We ran PET-OMat-S (machine-learned potential) on hexagonal GeNi2 (P-62m) (+2% biaxial strain parallel to (0001), zero out-of-plane strain) and found that its energy relative to the unstrained cell is 11.56 meV/atom and its mean in-plane stress, positive in tension is 7.352 GPa.

When monoclinic N5Nb3TaV (Cm) ((001) in-plane biaxial strain of -1%) is calculated with GGA-PBEsol, the energy relative to the unstrained cell is 4.884 meV/atom and the mean in-plane stress, positive in tension is -7.482 GPa.

When Pd2Pb (P63/mmc) (+1% biaxial strain in the (0001) plane) is calculated with r²SCAN, the energy relative to the unstrained cell is 2.835 meV/atom and the mean in-plane stress, positive in tension is 2.406 GPa.

We ran PET-OMat-S (machine-learned potential) on trigonal CW2 (P-31m) (+1.6% [0001] uniaxial strain, lateral dimensions fixed) and found that its energy relative to the unstrained cell is 4.735 meV/atom and its uniaxial stress, positive in tension is 7.303 GPa.

We ran LDA on rock-salt NY (uniaxial strain ε = +1% along [001]) and found that its energy relative to the unstrained cell is 1.444 meV/atom and its uniaxial stress, positive in tension is 3.241 GPa.

We ran MACE-MPA-0 (machine-learned potential) on monoclinic GeSi7 (Cm) ((010) in-plane biaxial strain of -0.8%) and found that its energy relative to the unstrained cell is 1.491 meV/atom and its mean in-plane stress, positive in tension is -1.446 GPa.

We ran r²SCAN50 on In3GaAs4 (Amm2) (+1.5% biaxial strain in the (001) plane) and found that its energy relative to the unstrained cell is 6.154 meV/atom and its mean in-plane stress, positive in tension is 2.167 GPa.

When θ-Al2Cu (I4/mcm) ((100) in-plane biaxial strain of +2.4%) is calculated with SevenNet-0 (machine-learned potential), the energy relative to the unstrained cell is 2.626 meV/atom and the mean in-plane stress, positive in tension is 1.083 GPa.

When Sc5CuSe6S2 (R3m) (+1% biaxial strain in the (0001) plane, other dimensions held) is calculated with GGA-PBEsol, the energy relative to the unstrained cell is 1.923 meV/atom and the mean in-plane stress, positive in tension is 1.458 GPa.

We ran PET-OMat-S (machine-learned potential) on orthorhombic BiNbO4 (Cmc2_1) (uniaxial strain ε = +2% along [010]) and found that its energy relative to the unstrained cell is 1.324 meV/atom and its uniaxial stress, positive in tension is 1.486 GPa.

When BaCu4P2 (R-3m) (-3% biaxial strain in the (0001) plane, other dimensions held) is calculated with PET-OMat-S (machine-learned potential), the energy relative to the unstrained cell is 22.48 meV/atom and the mean in-plane stress, positive in tension is -7.830 GPa.

When orthorhombic GaO4V (Cmcm) (uniaxial strain ε = -0.75% along [100]) is calculated with PET-OMat-S+D3(BJ) (machine-learned potential), the energy relative to the unstrained cell is 0.386 meV/atom and the uniaxial stress, positive in tension is -1.393 GPa.

When CoPd5 (R32) (-2% biaxial strain in the (0001) plane) is calculated with SevenNet-0 (machine-learned potential), the energy relative to the unstrained cell is 11.36 meV/atom and the mean in-plane stress, positive in tension is -6.463 GPa.

When monoclinic Co5Cu (P2/m) ((010) in-plane biaxial strain of +3%) is calculated with PET-OMat-S (machine-learned potential), the energy relative to the unstrained cell is 20.44 meV/atom and the mean in-plane stress, positive in tension is 9.557 GPa.

We ran PET-OMAD-S (machine-learned potential) on monoclinic CuS3SnY (P2_1/m) ((001) in-plane biaxial strain of +3%) and found that its energy relative to the unstrained cell is 8.490 meV/atom and its mean in-plane stress, positive in tension is 2.094 GPa.

When cubic GaLi2Rh (F-43m) ((001) in-plane biaxial strain of -2.4%) is calculated with N12 (remark: doubtful), the energy relative to the unstrained cell is 4.689 meV/atom.

We ran CHGNet 0.3.0+D3(BJ) (machine-learned potential) on 1T-HfS2 (+2% [0001] uniaxial strain, lateral dimensions fixed) and found that its energy relative to the unstrained cell is 0.863 meV/atom and its uniaxial stress, positive in tension is 0.608 GPa.

When cubic NiPt7 (Fm-3m) (uniaxial strain ε = -3% along [111]) is calculated with HSEsol (remark: doubtful: the cells may be in different spin or electronic states, so their differences needn't come from the stated change), the energy relative to the unstrained cell is -54.04 meV/atom and the uniaxial stress, positive in tension is -10.24 GPa.

When monoclinic O16SeSr2TeV4 (C2/m) (uniaxial strain ε = +1.5% along [100]) is calculated with r²SCAN, the energy relative to the unstrained cell is 0.384 meV/atom and the uniaxial stress, positive in tension is 0.861 GPa.

When gamma-Si3N4 (Fd-3m) (+3% biaxial strain in the (111) plane, other dimensions held) is calculated with GFN1-xTB (tight binding), the energy relative to the unstrained cell is 29.46 meV/atom and the mean in-plane stress, positive in tension is 16.30 GPa.

When orthorhombic Ga3Sc2 (Immm) ((100) in-plane biaxial strain of +0.5%) is calculated with PET-OMAD-S (machine-learned potential), the energy relative to the unstrained cell is 0.405 meV/atom and the mean in-plane stress, positive in tension is 0.712 GPa.

We ran SevenNet-0 (machine-learned potential) on tetragonal AlH5Na2 (P4/mmm) ((110) in-plane biaxial strain of +2.4%) and found that its energy relative to the unstrained cell is 1.852 meV/atom and its mean in-plane stress, positive in tension is 1.045 GPa.

We ran EAM (force field) on tetragonal CoFePd6 (P4/mmm) ((001) in-plane biaxial strain of -1.5%) and found that its energy relative to the unstrained cell is 3.684 meV/atom and its mean in-plane stress, positive in tension is -2.893 GPa.

When monoclinic As3GaIn4Sb2 (Cm) ((100) in-plane biaxial strain of +1%) is calculated with MACE-MPA-0 (machine-learned potential), the energy relative to the unstrained cell is 1.660 meV/atom and the mean in-plane stress, positive in tension is 0.855 GPa.

When Cu2HgTiS4 (I-42m) (+2.25% uniaxial strain along [100], other dimensions held) is calculated with GGA-PBEsol, the energy relative to the unstrained cell is 2.686 meV/atom and the uniaxial stress, positive in tension is 2.128 GPa.

We ran EAM (force field) on monoclinic CoFeNi10Pd4 (C2/m) (uniaxial strain ε = +1% along [010]) and found that its energy relative to the unstrained cell is 0.548 meV/atom and its uniaxial stress, positive in tension is 1.432 GPa.

When Ga3AlAs3Sb (R3m) (-1.2% biaxial strain in the (0001) plane) is calculated with PET-OMat-S+D3(BJ) (machine-learned potential), the energy relative to the unstrained cell is 3.007 meV/atom and the mean in-plane stress, positive in tension is -1.690 GPa.

When BaAl2ZrO6 (P21/c) (+2.4% biaxial strain in the (001) plane, other dimensions held) is calculated with GGA-PBEsol, the energy relative to the unstrained cell is 12.55 meV/atom and the mean in-plane stress, positive in tension is 6.298 GPa.

We ran EAM (force field) on trigonal Co9FePt2 (P3m1) ((11-20) in-plane biaxial strain of +2%) and found that its energy relative to the unstrained cell is 7.197 meV/atom and its mean in-plane stress, positive in tension is 5.005 GPa.

When tetragonal RuTa8 (I4/mmm) ((100) in-plane biaxial strain of +3%) is calculated with PET-OMAD-S (machine-learned potential), the energy relative to the unstrained cell is 22.15 meV/atom and the mean in-plane stress, positive in tension is 6.955 GPa.

When Ga2AlN2P (Imm2) (+0.5% biaxial strain in the (010) plane) is calculated with LDA, the energy relative to the unstrained cell is 0.562 meV/atom and the mean in-plane stress, positive in tension is 1.516 GPa.

When K2SI3Br3 (Fmm2) (+2.4% biaxial strain in the (001) plane, other dimensions held) is calculated with GGA-PBEsol, the energy relative to the unstrained cell is 3.239 meV/atom and the mean in-plane stress, positive in tension is 0.638 GPa.